| compound | space group | method | hole effective mass (harmonic mean over directions) [m₀] |
|---|---|---|---|
| GaAl3P3As | Cm | PBEsol | 0.273 |
| SrCaSb4O12 | P-31m | PBEsol | 3.443 |